Computed values

formula & space group & theory & remark & E_form [eV/atom] \\
\hline
AlIn2As2Sb & I-4m2 & PET-MAD-S 1.6 (machine-learned potential) & - & -0.36 \\
Y2GeO5 & Cmc21 & PBEsol & - & -2.91 \\
AlCuV2 & P4/mmm & AM05 & - & -0.14 \\
LiTaOsSi & F-43m & LDA & - & -0.50 \\
KBaSb & P63/mmc & PBEsol & - & -0.82 \\
InAgAuMg & F-43m & r2SCAN & - & -0.30 \\
Mg2Cd3S3Se2 & R3m & OFR2 & doubtful: it includes the strain energy of another functional's geometry & -0.99 \\
Zn4Ra2AsP3 & Amm2 & LDA & - & -0.64 \\
ordered CuS0.5Te0.5 & R3m & PET-MAD-S 1.6 (machine-learned potential) & - & -0.17 \\
ScBiO4 & C2/c & HSE06 & - & -1.92 \\
Au2Bi2O2SSe & P4mm & rVV10 & - & -0.60 \\
MoCs2Cl5 & P4/mmm & HSE06 & not the ground state & -1.68 \\
CaZn3Se3Te & R3m & r2SCAN+D3(BJ)-ATM & doubtful: it includes the strain energy of another functional's geometry & -0.98 \\
TaCs2SI5 & I4mm & rMS-RPBEl & - & -1.04 \\
HgMgLiSb & F-43m & PBEsol & - & -0.40 \\
GaB4As5 & Cm & HSE06 & - & -0.08 \\
Cs4Br2IClF4 & Amm2 & HSE06 & doubtful: it includes the strain energy of another functional's geometry & -1.88 \\
C11b PdZr2 & - & r2SCAN & - & -0.50 \\
RhIrScSi2 & I-4m2 & r2SCAN & - & -1.08 \\
PdBaO3 & P6322 & r2SCAN & - & -1.60 \\
InCrCu2O4 & C2/m & mBEEF & not the ground state; doubtful: it includes the strain energy of another functional's geometry & -1.48 \\
Bi4Zr4ZnMg3 & I4mm & r2SCAN & - & -0.41 \\
GaIrMn & I4mm & PBEsol & not the ground state & -0.21 \\
Cu4LaBa & P6/mmm & HSE06 & - & -0.12 \\